## hydroxylated m-ZrO2(-111) (4.5 bridging OH nm⁻²), etch step *Zr + *OH + HBr(g) → *Zr-Br + H2O(g) (HBr turning OH into H2O), 1.33 nm² cell
r²SCAN+rVV10 results
length of the new Zr-Br bond in the product: 3.36 Å